| Formula | Space group | Case | Functional | Remark | Result |
|---|---|---|---|---|---|
| orthorhombic Hf2PbCaO6 | Imm2 | (100) biaxial strain, ε = +3% | SevenNet-0 (machine-learned potential) | - | volume per atom 14 Å³/atom |
| TiVS2Se2 | P-3m1 | - | rVV10 | - | lowest optical-branch frequency at the BZ center (negative for an imaginary mode) 34.34 cm^-1 |
| trigonal TaZr2SiC4 | P3m1 | - | MACE-MPA-0 (machine-learned potential) | without LO-TO splitting | highest Γ-point phonon frequency 645 cm^-1 |
| tetragonal Zr2Hf | I4/mmm | - | r2SCAN | - | volume per atom 23 Å³/atom |
| rhombohedral TiSiC2 | R3m | +2% equibiaxial strain in (0001), other strain components zero | PBEsol | - | strain energy per atom 12.79 meV atom⁻¹; avg. in-plane stress (+ = tension) 8.486 GPa |
| La2Cu3Si | Pmm2 | - | PBEsol | - | B0 80 GPa |
| cubic CaLi2Si | F-43m | - | r2SCAN | - | average electron effective mass 0.36 mₑ |
| monoclinic GaVO4 (gallium vanadate) | P2/c | using the InVO4 cell parameters | TASK | - | computed minimum direct band gap 2.200 eV |
| orthorhombic ScLuS2F2 | Imma | - | PBEsol | - | computed bandgap energy 0.7 eV |
| MgZn3SeTe3 | Pmm2 | - | r2SCAN | - | lowest optical-branch frequency at the BZ center (negative for an imaginary mode) 49.08 cm^-1; mean electronic dielectric constant ε∞ 6.745; static refractive index n(0) averaged over directions 2.597 |
| tetragonal InAgMg2Se4 | I-42m | - | PET-OMAD-S (machine-learned potential) | - | stiffness matrix element C44 20.74 GPa; ν (Hill average) 0.366; polycrystalline longitudinal sound velocity 3.841 km s⁻¹; speed of sound (shear waves, polycrystal) 1.763 km s⁻¹; θD^el 198.0 K |
| hexagonal WMoSe2Te2 | P-6m2 | - | rVV10 | - | GH 30.15 GPa; modulus of elasticity (Hill average) 74.08 GPa; stiffness matrix element C11 142.8 GPa; stiffness matrix element C12 33.55 GPa; stiffness matrix element C13 14.05 GPa |